Task: estimate the r2SCAN+rVV10 result for Ba4Cl3I3O (#186).
Answer: hydrostatic piezoelectric coefficient dh 13.9 pC/N, minimum principal piezoelectric strain coefficient for a field along the polar axis -9.7 pC/N, largest shear piezoelectric strain constant 37.4 pC/N and k²_max (thickness-shear mode) 13.5 %

Task: estimate the DFT (r2SCAN) result for HNa2O4P (#31).
Answer: hydrostatic piezoelectric coefficient dh 3.7 pC/N, minimum principal piezoelectric strain coefficient for a field along the polar axis -3.6 pC/N, largest shear piezoelectric strain constant 12.9 pC/N and k²_max (thickness-shear mode) 6.4 %

Task: estimate the DFT (r2SCAN) result for BaCoIO6 (#149).
Answer: hydrostatic piezoelectric coefficient dh 0.0 pC/N, largest shear piezoelectric strain constant 8.0 pC/N and k²_max (thickness-shear mode) 2.2 %

Q: What does r2SCAN+rVV10 give for Ba3Cl7Na (#173)?
A: The hydrostatic piezoelectric coefficient dh is 0.9 pC/N, the minimum principal piezoelectric strain coefficient for a field along the polar axis is -4.6 pC/N, the largest shear piezoelectric strain constant is 9.9 pC/N and the k²_max (thickness-shear mode) is 1.1 %.

Q: What does r2SCAN+rVV10 give for Er3CuSiS7 (P63)?
A: The hydrostatic piezoelectric coefficient dh is 7.3 pC/N, the minimum principal piezoelectric strain coefficient for a field along the polar axis is -12.2 pC/N, the largest shear piezoelectric strain constant is 35.1 pC/N and the k²_max (thickness-shear mode) is 17.0 %.

Task: estimate the DFT (r2SCAN) result for AcBiO8Sb2 (#5).
Answer: hydrostatic piezoelectric coefficient dh 6.0 pC/N, minimum principal piezoelectric strain coefficient for a field along the polar axis -1.8 pC/N, largest shear piezoelectric strain constant 48.9 pC/N and k²_max (thickness-shear mode) 26.9 %

Q: What does DFT (r2SCAN) give for F6NaSb (#149)?
A: The hydrostatic piezoelectric coefficient dh is 0.0 pC/N, the largest shear piezoelectric strain constant is 15.8 pC/N and the k²_max (thickness-shear mode) is 4.3 %.

Task: estimate the DFT (r2SCAN) result for Al3Ge3INa4O12 (#218).
Answer: hydrostatic piezoelectric coefficient dh 0.0 pC/N, largest shear piezoelectric strain constant 8.2 pC/N and k²_max (thickness-shear mode) 4.2 %

Q: What does r2SCAN+rVV10 give for Cs3InGe3Cl12 (R3m)?
A: The hydrostatic piezoelectric coefficient dh is 44.9 pC/N, the minimum principal piezoelectric strain coefficient for a field along the polar axis is 13.0 pC/N, the largest shear piezoelectric strain constant is 43.9 pC/N and the k²_max (thickness-shear mode) is 18.3 %.

Task: estimate the DFT (r2SCAN) result for BaNaP (#189).
Answer: hydrostatic piezoelectric coefficient dh 0.0 pC/N, largest shear piezoelectric strain constant 1.5 pC/N and k²_max (thickness-shear mode) 0.0 %

Q: What does DFT (r2SCAN) give for BLiO2 (#29)?
A: The hydrostatic piezoelectric coefficient dh is 1.5 pC/N, the minimum principal piezoelectric strain coefficient for a field along the polar axis is -3.0 pC/N, the largest shear piezoelectric strain constant is 7.4 pC/N and the k²_max (thickness-shear mode) is 4.5 %.

Task: estimate the DFT (r2SCAN) result for PbZrO3 (R3c).
Answer: hydrostatic piezoelectric coefficient dh 48.4 pC/N, minimum principal piezoelectric strain coefficient for a field along the polar axis 11.3 pC/N, largest shear piezoelectric strain constant 105.7 pC/N and k²_max (thickness-shear mode) 41.0 %